1. SiO2(101) (α-cristobalite, 4.9 single silanols/nm²), band of the O-Si stretch of SiH3 bonded to O (mixed with the Si-O stretch of O bonded to Hf and Si; symmetric Hf-O stretch of O bonded to Hf and Si; one mode per cell) at the reacting site after the step Hf-O-H* + SiH3(NiPr2) → Hf-O-SiH3* + HNiPr2 (earlier: HfCl4 binds at O-H and loses Cl as HCl, then H2O replaces the grafted group's Cl with OH, releasing HCl (three times)), 1.6 nm² per periodic cell: rev-vdW-DF2 (remark: not checked against measurements; the product may have lower forms) surface-normal component of the infrared intensity per cell 9.9 km/mol
2. H-passivated Si(100)-2×1 surface made up of H–Si–Si–H dimers, band of the twist of CH2 bonded to C and N (one mode per cell) at the reacting site after the step Si-H* + Hf(NEtMe)4 → Si-NEtMe* + HfH(NEtMe)3, 1.2 nm² per periodic cell: rev-vdW-DF2 (remark: not checked against measurements; the product may have lower forms) surface-normal component of the infrared intensity per cell 1.0 km/mol
3. (0001) surface of β-Si3N4 bearing 6.0 NH2 and 6.0 NH per square nanometer, band of the symmetric N-H stretch of hydrogen-bonded NH2 bonded to Si (one mode per cell) at the reacting site before the step N-MoCl4* + NH3 → N-MoCl3(NH2)* + HCl (earlier: MoCl5 binds at N-H and loses Cl as HCl; one surface proton had also moved), 1.5 nm² per periodic cell: r²SCAN+rVV10 (remark: not checked against measurements) surface-normal component of the infrared intensity per cell 12 km/mol
4. hydroxyl-terminated monoclinic HfO2(-111) with 2.3 terminal and 2.3 bridged OH per nm², band of the symmetric Mo-O stretch of O bonded to Hf and Mo (mixed with the skeletal bend at Hf bonded to seven O; one mode per cell) at the reacting site after the step O-H* + MoO2Cl2 → O-MoO2Cl* + HCl, 1.3 nm² per periodic cell: r²SCAN+rVV10 (remark: not checked against measurements; the product may have lower forms) surface-normal component of the infrared intensity per cell 63 km/mol